First-principles data

When an O vacancy with Mg in place of Hf beside it near the interface of amorphous HfO2 on amorphous In2O3 (0.0 Å into the a-HfO2 from interface 1) is calculated with HSE (remark: one site in one model; this method missed its lab check), the Fermi level above the amorphous In2O3 VBM at which charge states +2 and 0 have equal formation energy is 1.38 eV.